Simulation summary

| Formula | Case | Functional | Remark | Result |
|---|---|---|---|---|
| amorphous multicomponent oxide with In, Ga and Zn cations in a mole ratio of 1:4:1 | O atom (bonded to 2 Ga and 1 Zn at 1.84 to 1.99 Å), defect-free quenched configuration #2 | DFT (r2SCAN) | such values missed their lab check; a learned potential made the glass | quadrupole coupling C_Q of ¹⁷O 5.59 MHz; field-gradient asymmetry η 0.59 |
| conversion of [Zn(OH)₂(H₂O)₃] to [Zn(OH)₃(H₂O)]⁻ in water by H⁺ dissociation coupled with H₂O elimination | - | PBE0-D3(BJ)/SMD//B3LYP-D4 with no outer waters and a literature proton hydration energy | the same calculation in ωB97M-V/SMD missed its lab check; the method's mean absolute error on like measurements is 4.1 log units | pKa at 25 °C 10.8 |